Simulation summary

Within DD-r2SCAN + one-dimensional multiphonon theory with HSE06 coupling, Ag on Si's site in 3C-SiC [F-43m] (net spin 3 μB at charge 0 and 2 μB at charge -1) (remark: the spin is unsure; other routes probably dominate; such values missed their lab check badly, and real capture can be far faster) is found to have a direct multiphonon-emission cross section for valence-band hole capture at 300 K, q = -1 of 5.5e-24 cm².
the aqueous cleavage of the Si-C bond of SiF3-C6H5 (a cluster model of a low-k film, as made or after a plasma) by water (3 further explicit waters, in pure water, associative path) was studied in PBE0-D3(BJ)/SMD//B3LYP-D4 (remark: this method missed its lab check), where its ΔG‡ at 25 °C (maximum rise in G from the reactants or any prior minimum) equals 116.1 kJ/mol and its log10 of the per-bond transition state theory rate in s⁻¹ at 25 °C in pure H2O equals -7.5.
An ordered monolayer of the carboxylic acid C7H5F9O2 (R-COOH → RCOO* + H*, R = 1H,1H,2H,2H-perfluorohexyl, H* on a surface anion) on pristine (0001) face of the α polymorph of Al2O3 (3.41 molecules per nm², 2 per cell) was studied in r2SCAN+rVV10 on rev-vdW-DF2 geometries (remark: not checked against measurements), where its energy change per molecule on reaction of the gas with the uncoated surface (negative if energy is released) equals -2.95 eV.
S bound to the Nb vacancy in Nb-Al compound NbAl3 [I4/mmm, tetragonal] (S next to 8 Al, including the vacancy's formation, S taken from S2 gas, removed Nb referred to the pure element) was studied in r2SCAN meta-GGA (remark: not checked against measurements), where its heat of solution without zero-point correction equals 1.86 eV and its ZPE-corrected solution energy equals 1.89 eV.
The band of the antisymmetric Si-C stretch of CH3 bonded to Si (mixed with the rock of CH3 bonded to Si; motion of the slab's own bonds; 2 modes per cell) at the reacting site after the step O-H* + SiMe3Cl → O-SiMe3* + HCl on amorphous SiO2 with 4.1 OH/nm² (1.5 nm² cell) was studied in rev-vdW-DF2 (remark: not checked against measurements; one small patch, and a learned potential made the glass; the product may have lower forms; less sure, as it couples to atoms that were held), where its IR band intensity per simulation cell (electric field along the surface normal) equals 32 km/mol.
A defect pair of a Zr substitutional on Hf and a C substitutional on O (Zr_Hf–C_O) in monoclinic HfO2 (charge -1, spin 1/2, on the O site with 4 Hf at a mean 2.20 Å, about C1 symmetry, nucleus: Hf with 6 O at 2.08 to 2.24 Å and 1 C at 2.21 Å, 2.21 Å from the atom with the most spin) was studied in DD-PBE0 on HSE06 geometries (remark: this charge is never the stable one; the isotropic part lacks core polarization), where its Hf-177 isotropic HFCC equals -19.7 MHz and its axial part (A∥ − A_iso)/2 of the ¹⁷⁷Hf hyperfine tensor equals -0.70 MHz.
Interstitial Ni at the P core of the 30° Shockley partial in InP [F-43m] (Burgers vector 1/6⟨112⟩, line along ⟨110⟩, glide plane (111), core structure: glide set, with its core atoms paired along the line, one defect per 16.7 Å of line) was studied in r2SCAN meta-GGA, where its dNN(Ni), bulk, q = +1 equals 2.27 Å, its net charge on the nickel atom from Löwdin population analysis, for the bulk defect with total charge +1 equals 0.66 e and its Hirshfeld moment on the Ni atom in the bulk crystal (q = +1) equals 0.64 Bohr magnetons.
Within B3LYP-D4/C-PCM, the first transition state in the aqueous cleavage of the Ge-Ge bond of Ge(GeH3)(OH)2-GeH3 (a cluster model of germanium) by HF (6 further explicit waters, etchant at 1 mol/L, associative path; at this point: Ge-F forms) is found to have an internuclear distance of the scissile Ge–Ge bond to the leaving group of 2.434 Å, an imaginary frequency (absolute value) of 53 cm⁻¹, a forming Ge–F bond distance of 2.504 Å and a bond angle between the attacking and departing groups of 80 deg.
A surface Zn atom (bonded to 4 O; 1.3 Å below the adsorbate-free surface's top heavy atom; one of 2 alike) beside intact adsorbed CO2 on hydroxyl-terminated wurtzite ZnO(0001) with bridging OH at a surface density of 5.6 nm⁻² (coverage 0.92 per nm²) was studied in HSE06 ΔSCF on r2SCAN+rVV10 geometries (remark: the slab has an unscreened polarization field; the slab's own field lowers the top's lines by roughly 0.2 eV against the substrate's; its calibration, in a metal, may not carry over; a bond of the surface opens), where its EB(Zn 2p3/2) (adsorbate-free surface E_vac = 0, calibrated to one experimental line) equals 1024.57 eV.
He migration by the interstitial mechanism in WC [P-6m2] (in the fastest direction, along [001], under 1 bar of He, as if the solution stayed dilute and no compound formed) was studied in PBEsol + harmonic transition-state theory on rescaled r2SCAN geometries and vibrations (remark: not checked against measurements), where its log10 P (permeability in atoms/m/s, T = 100 °C) equals -70.6, its log10 P (permeability in atoms/m/s, T = 400 °C) equals -32.0 and its log10 P (permeability in atoms/m/s, T = 800 °C) equals -14.1.
fluorinated anatase TiO2(001) with 4.7 terminal F per nm², after adsorption of 6.2 HF per nm² (1.28 nm² cell) was studied in rev-vdW-DF2//r2SCAN+rVV10 (remark: a rebuilt layer, which a real surface needn't reach), where its surface-modification-induced change in vacuum level relative to the electrostatic potential at the slab center equals -0.42 eV.
Within r2SCAN+rVV10, the reaction H2O → OH* + H* (dissociative adsorption) on (110)-oriented W surface carrying 50% of a monolayer of O in threefold hollows with 2×1 ordering (1.13 nm² cell) is found to have a QTAIM (Bader) charge of the reacting W atom at the transition state of 0.39 e and a QTAIM (Bader) charge of the reacting H atom at the transition state of 0.65 e.